Compound	Symmetry	Functional	Atomic volume [A^3/atom]
CoIrGe	No. 129	PBEsol	13.1